{"compound": "Na3Li3Sb2", "space_group": "P3m1", "system": "(11-20) surface, 5.1 Å film", "method": "PBE", "average nearest-neighbor distance [angstrom]": 2.827, "film thickness measured between the outermost atomic centers [angstrom]": 3.554, "minimum distance between any two atoms [angstrom]": 2.668}
{"compound": "orthorhombic CoMn₂O₃", "space_group": "#71", "system": "(0 0 1) facet, 8.9 Å thick film", "method": "PBEsol", "average nearest-neighbor distance [angstrom]": 2.067, "film thickness measured between the outermost atomic centers [angstrom]": 7.336, "minimum distance between any two atoms [angstrom]": 2.010}
{"compound": "anatase HfO2", "space_group": "I41/amd", "system": "(100) surface, 4.0 Å film", "method": "PBEsol", "average nearest-neighbor distance [angstrom]": 1.962, "film thickness measured between the outermost atomic centers [angstrom]": 2.279, "minimum distance between any two atoms [angstrom]": 1.914}
{"compound": "hexagonal MoZrN₂", "space_group": "#187", "system": "(11-20) facet, 7.3 Å thick film", "method": "PBEsol", "average nearest-neighbor distance [angstrom]": 2.100, "film thickness measured between the outermost atomic centers [angstrom]": 6.096, "minimum distance between any two atoms [angstrom]": 1.985}
{"compound": "orthorhombic silver sulfide (Ag₂S)", "space_group": "#63", "system": "(0 1 0) facet, 14.8 Å thick film", "method": "PBE", "average nearest-neighbor distance [angstrom]": 2.425, "film thickness measured between the outermost atomic centers [angstrom]": 13.91, "minimum distance between any two atoms [angstrom]": 2.393}
{"compound": "orthorhombic distrontium cuprate (Sr₂CuO₃)", "space_group": "#71", "system": "(0 0 1) facet, 12.7 Å thick film", "method": "PBE", "average nearest-neighbor distance [angstrom]": 2.151, "film thickness measured between the outermost atomic centers [angstrom]": 10.23, "minimum distance between any two atoms [angstrom]": 1.946}
{"compound": "rhombohedral Sn₂AuIrZr₂", "space_group": "#160", "system": "(11-20) facet, 11.3 Å thick film", "method": "PBEsol", "average nearest-neighbor distance [angstrom]": 2.684, "film thickness measured between the outermost atomic centers [angstrom]": 9.530, "minimum distance between any two atoms [angstrom]": 2.553}
{"compound": "Ti4CS", "space_group": "I-4m2", "system": "(100) surface, 8.9 Å film", "method": "PBE", "average nearest-neighbor distance [angstrom]": 2.135, "film thickness measured between the outermost atomic centers [angstrom]": 7.718, "minimum distance between any two atoms [angstrom]": 2.014}
{"compound": "rhombohedral CoRh", "space_group": "#166", "system": "(10-10) facet, 3.8 Å thick film", "method": "PBE", "average nearest-neighbor distance [angstrom]": 2.474, "film thickness measured between the outermost atomic centers [angstrom]": 2.806, "minimum distance between any two atoms [angstrom]": 2.378}
{"compound": "hexagonal Ca₄Sb₂Se", "space_group": "#187", "system": "(11-20) facet, 5.0 Å thick film", "method": "PBEsol", "average nearest-neighbor distance [angstrom]": 2.879, "film thickness measured between the outermost atomic centers [angstrom]": 3.522, "minimum distance between any two atoms [angstrom]": 2.728}
{"compound": "Ag2NiSn", "space_group": "P4/nmm", "system": "(100) surface, 8.3 Å film", "method": "PBEsol", "average nearest-neighbor distance [angstrom]": 2.636, "film thickness measured between the outermost atomic centers [angstrom]": 6.543, "minimum distance between any two atoms [angstrom]": 2.507}
{"compound": "L12 Cu₃Al", "space_group": "#221", "system": "(1 1 1) facet, 4.3 Å thick film", "method": "PBE", "average nearest-neighbor distance [angstrom]": 2.609, "film thickness measured between the outermost atomic centers [angstrom]": 2.224, "minimum distance between any two atoms [angstrom]": 2.607}
{"compound": "MoGeSi", "space_group": "I4mm", "system": "(110) surface, 4.6 Å film", "method": "PBEsol", "average nearest-neighbor distance [angstrom]": 2.511, "film thickness measured between the outermost atomic centers [angstrom]": 2.559, "minimum distance between any two atoms [angstrom]": 2.461}
{"compound": "milotaite (PdSbSe)", "system": "(0 0 1) facet, 12.6 Å thick film", "method": "PBEsol", "average nearest-neighbor distance [angstrom]": 2.578, "film thickness measured between the outermost atomic centers [angstrom]": 11.02, "minimum distance between any two atoms [angstrom]": 2.533}
{"compound": "LiInO", "system": "(110) film, slab thickness of about 9 Å, indexed in the ordered cell, In atoms nearest the surface replaced with Au", "method": "PBE", "average nearest-neighbor distance [angstrom]": 2.081, "vertical height h between the lowest and highest atoms [angstrom]": 6.440, "minimum distance d_min from a substitution site to any atom in the rest of the slab [angstrom]": 2.264}
{"compound": "PdMg", "system": "(110) film, about 9 Å thick, with indium in place of the outermost magnesium", "method": "PBE", "average nearest-neighbor distance [angstrom]": 2.731, "vertical height h between the lowest and highest atoms [angstrom]": 7.161, "minimum distance d_min from a substitution site to any atom in the rest of the slab [angstrom]": 2.769}
{"compound": "NaCoF4", "space_group": "Cmmm", "system": "(010) surface, 3.6 Å film", "method": "PBEsol", "average nearest-neighbor distance [angstrom]": 1.965, "film thickness measured between the outermost atomic centers [angstrom]": 2.446, "minimum distance between any two atoms [angstrom]": 1.867}
{"compound": "trigonal VSi₃C₄", "space_group": "#156", "system": "(11-20) facet, 7.8 Å thick film", "method": "PBE", "average nearest-neighbor distance [angstrom]": 1.847, "film thickness measured between the outermost atomic centers [angstrom]": 6.290, "minimum distance between any two atoms [angstrom]": 1.771}
{"compound": "Hf2Au", "space_group": "I4/mmm", "system": "(001) surface, 5.8 Å film", "method": "PBEsol", "average nearest-neighbor distance [angstrom]": 2.885, "film thickness measured between the outermost atomic centers [angstrom]": 3.571, "minimum distance between any two atoms [angstrom]": 2.885}
{"compound": "O'3-NaNiO2", "space_group": "C2/m", "system": "(100) surface, 7.5 Å film", "method": "r2SCAN", "remark": "doubtful: the cell's symmetry or starting geometry may have kept it from a lower structure", "average nearest-neighbor distance [angstrom]": 1.941, "film thickness measured between the outermost atomic centers [angstrom]": 7.274, "minimum distance between any two atoms [angstrom]": 1.820}
{"compound": "hexagonal ordered Mg₀.₅Cd₀.₅Se", "space_group": "#186", "system": "(10-10) facet, 7.5 Å thick film", "method": "PBE", "average nearest-neighbor distance [angstrom]": 2.543, "film thickness measured between the outermost atomic centers [angstrom]": 7.029, "minimum distance between any two atoms [angstrom]": 2.462}
{"compound": "O3-type sodium ferrite", "system": "(11-20) facet, 6.1 Å thick film", "method": "PBE", "remark": "not the ground state", "average nearest-neighbor distance [angstrom]": 1.916, "film thickness measured between the outermost atomic centers [angstrom]": 6.055, "minimum distance between any two atoms [angstrom]": 1.812}
{"compound": "Li2GeO3", "space_group": "Cmc21", "system": "(100) surface, 4.8 Å film", "method": "r2SCAN", "average nearest-neighbor distance [angstrom]": 1.783, "film thickness measured between the outermost atomic centers [angstrom]": 3.119, "minimum distance between any two atoms [angstrom]": 1.713}
{"compound": "orthorhombic NbTa₃TiC₅", "space_group": "#44", "system": "(0 1 0) facet, 4.4 Å thick film", "method": "PBE", "average nearest-neighbor distance [angstrom]": 2.141, "film thickness measured between the outermost atomic centers [angstrom]": 2.312, "minimum distance between any two atoms [angstrom]": 2.109}
{"compound": "ZrPtSi", "space_group": "Pnma", "system": "(001) surface, 7.5 Å film", "method": "PBEsol", "average nearest-neighbor distance [angstrom]": 2.549, "film thickness measured between the outermost atomic centers [angstrom]": 6.171, "minimum distance between any two atoms [angstrom]": 2.423}
{"compound": "trigonal Ga₂InPSb₂", "space_group": "#156", "system": "(11-20) facet, 6.5 Å thick film", "method": "PBE", "average nearest-neighbor distance [angstrom]": 2.567, "film thickness measured between the outermost atomic centers [angstrom]": 5.314, "minimum distance between any two atoms [angstrom]": 2.354}
{"compound": "orthorhombic MoWTa", "space_group": "#42", "system": "(0 1 0) facet, 4.6 Å thick film", "method": "PBE", "average nearest-neighbor distance [angstrom]": 2.617, "film thickness measured between the outermost atomic centers [angstrom]": 2.344, "minimum distance between any two atoms [angstrom]": 2.545}
{"compound": "tetragonal Pb₄Pt", "space_group": "#125", "system": "(1 0 0) facet, 10.0 Å thick film", "method": "PBEsol", "average nearest-neighbor distance [angstrom]": 2.773, "film thickness measured between the outermost atomic centers [angstrom]": 9.047, "minimum distance between any two atoms [angstrom]": 2.716}
{"compound": "monoclinic Sb₂STe₂", "space_group": "#12", "system": "(0 1 0) facet, 6.2 Å thick film", "method": "PBE", "average nearest-neighbor distance [angstrom]": 2.661, "film thickness measured between the outermost atomic centers [angstrom]": 4.312, "minimum distance between any two atoms [angstrom]": 2.347}
{"compound": "tetragonal Sc₃Y₂N₅", "space_group": "#139", "system": "(1 1 0) facet, 9.3 Å thick film", "method": "PBEsol", "average nearest-neighbor distance [angstrom]": 2.220, "film thickness measured between the outermost atomic centers [angstrom]": 7.181, "minimum distance between any two atoms [angstrom]": 2.145}
{"compound": "Pb5S2Se2Te", "space_group": "R-3m", "system": "(11-20) surface, 4.3 Å film", "method": "PBEsol", "average nearest-neighbor distance [angstrom]": 2.776, "film thickness measured between the outermost atomic centers [angstrom]": 2.498, "minimum distance between any two atoms [angstrom]": 2.700}
{"compound": "tetragonal TaHfC₂", "space_group": "#123", "system": "(1 1 0) facet, 4.6 Å thick film", "method": "PBE", "average nearest-neighbor distance [angstrom]": 2.211, "film thickness measured between the outermost atomic centers [angstrom]": 2.315, "minimum distance between any two atoms [angstrom]": 2.146}